At the HSE06 on r2SCAN geometries level, an In atom (bonded to 5 O at 2.05 to 2.64 Å) in reduced-density amorphous InGaZnO4 (ρ = 5.24 g cm⁻³) (non-defective cell, melt-quench realization 4) (remark: such values missed their lab check, which had only other elements; a learned potential made the glass; the sign means little, as η is near 1) shows a ¹¹⁵In nuclear quadrupole coupling constant (C_Q) of -230 MHz.

According to HSE06 on r2SCAN geometries, an In atom (bonded to 5 O; 2.85 Å from the defect) at an O vacancy (charge +2; the missing O was bonded to 4 In; nearest metals In at 2.2 Å, In at 2.5 Å, In at 2.9 Å, In at 3.0 Å and In at 3.6 Å) in amorphous In2O3 (remark: such values missed their lab check, which had only other elements; a learned potential made the glass) has a ¹¹⁵In nuclear quadrupole coupling constant (C_Q) of 314 MHz.

At the r2SCAN meta-GGA level, an In atom (bonded to 5 O at 2.09 to 2.23 Å) in amorphous InGaZnO_x (In/Ga/Zn molar ratio 2/1/1) (non-defective cell, melt-quench realization 7) (remark: such values missed their lab check, which had only other elements; a learned potential made the glass) shows a ¹¹⁵In nuclear quadrupole coupling constant (C_Q) of 179 MHz and an asymmetry parameter η of the electric field gradient tensor of 0.63.

According to HSE06 on r2SCAN geometries, an In atom (bonded to 5 O; 3.84 Å from the defect) at an O vacancy (charge 0; the missing O was bonded to 2 In and 3 Zn; nearest metals Zn at 2.0 Å, In at 2.0 Å, Zn at 2.1 Å, In at 2.2 Å and Zn at 2.5 Å) in amorphous In-Zn oxide (In:Zn = 1:2) (remark: such values missed their lab check, which had only other elements; a learned potential made the glass; it may ionize in a larger cell) has a ¹¹⁵In nuclear quadrupole coupling constant (C_Q) of -152 MHz.

At the LAK on r2SCAN geometries level, an In atom (bonded to 5 O at 2.06 to 2.23 Å) in amorphous indium-zinc oxide (2:1 In:Zn) (non-defective cell, melt-quench realization 2) (remark: such values missed their lab check, which had only other elements; a learned potential made the glass) shows a ¹¹⁵In nuclear quadrupole coupling constant (C_Q) of 225 MHz.

At the r2SCAN meta-GGA level, an In atom (bonded to 6 O at 2.14 to 2.32 Å) in amorphous In-Zn oxide (In:Zn = 1:1) (defect-free, quenched sample 1) (remark: such values missed their lab check, which had only other elements; a learned potential made the glass) shows a ¹¹⁵In nuclear quadrupole coupling constant (C_Q) of 23 MHz and an asymmetry parameter η of the electric field gradient tensor of 0.68.

According to r2SCAN meta-GGA, an In atom (neighbours O at 2.15, 2.17, 2.17, 2.19, 2.19 and 2.23 Å; nearest metal In at 3.19 Å; 2.63 Å from the defect) at interstitial H (charge +1; as a hydroxyl; nearest metals In at 2.6 Å, In at 2.6 Å, Ga at 2.8 Å, In at 2.8 Å and In at 3.2 Å) in amorphous indium-gallium oxide (3:1 In:Ga) (remark: such values missed their lab check, which had only other elements; a learned potential made the glass; includes a lasting rearrangement of the glass) has a ¹¹⁵In nuclear quadrupole coupling constant (C_Q) of 148 MHz and an asymmetry parameter η of the electric field gradient tensor of 0.46.

At the HSE06 on r2SCAN geometries level, an In atom (bonded to 6 O; 3.83 Å from the defect) at an O vacancy (charge +2; the missing O was bonded to 3 In; nearest metals In at 2.1 Å, In at 2.4 Å, In at 2.5 Å, Ga at 3.1 Å and Zn at 3.5 Å) in amorphous In-Ga-Zn oxide (In:Ga:Zn = 5:1:3) (remark: such values missed their lab check, which had only other elements; a learned potential made the glass) shows a ¹¹⁵In nuclear quadrupole coupling constant (C_Q) of -286 MHz.

At the HSE06 on r2SCAN geometries level, an In atom (with a share of the trapped electrons; neighbours O at 2.15, 2.18, 2.19 and 2.28 Å; nearest metal In at 2.81 Å; 3.21 Å from the defect) at interstitial H (charge -1; as a hydroxyl; nearest metals Ga at 2.3 Å, In at 2.4 Å, In at 2.6 Å, Zn at 2.7 Å and In at 2.7 Å) in amorphous InGaZnO_x (In/Ga/Zn molar ratio 4/1/1) (remark: such values missed their lab check, which had only other elements; a learned potential made the glass; metals trap two of the electrons, and in HSE06 such forms are almost never as stable as charge +1) shows a ¹¹⁵In nuclear quadrupole coupling constant (C_Q) of -252 MHz and an asymmetry parameter η of the electric field gradient tensor of 0.59.

At the r2SCAN meta-GGA level, an In atom (bonded to 5 O; 2.54 Å from the defect) at an O vacancy (charge +2; the missing O was bonded to 3 In; nearest metals In at 2.5 Å, In at 2.5 Å, In at 2.5 Å, In at 3.3 Å and Zn at 3.4 Å) in amorphous InGaZnO_x (In/Ga/Zn molar ratio 2/1/2) (remark: such values missed their lab check, which had only other elements; a learned potential made the glass; includes a lasting rearrangement of the glass) shows a ¹¹⁵In nuclear quadrupole coupling constant (C_Q) of 199 MHz and an asymmetry parameter η of the electric field gradient tensor of 0.20.

According to HSE06 on r2SCAN geometries, an In atom (bonded to 5 O; 3.61 Å from the defect) at an O vacancy (charge 0; the missing O was bonded to 2 In and 1 Ga; nearest metals In at 1.7 Å, In at 1.8 Å, Ga at 2.2 Å, In at 3.6 Å and Zn at 3.8 Å) in amorphous In-Ga-Zn oxide (In:Ga:Zn = 10:1:1) (remark: such values missed their lab check, which had only other elements; a learned potential made the glass; it may ionize in a larger cell) has a ¹¹⁵In nuclear quadrupole coupling constant (C_Q) of -135 MHz.

At the r2SCAN meta-GGA level, an In atom (bonded to 6 O; 2.21 Å from the defect) at an O vacancy (charge +2; the missing O was bonded to 4 In; nearest metals In at 2.2 Å, In at 2.5 Å, In at 2.6 Å, In at 2.6 Å and Zn at 2.9 Å) in amorphous indium-zinc oxide (1:3 In:Zn) (remark: such values missed their lab check, which had only other elements; a learned potential made the glass) shows a ¹¹⁵In nuclear quadrupole coupling constant (C_Q) of 319 MHz and an asymmetry parameter η of the electric field gradient tensor of 0.33.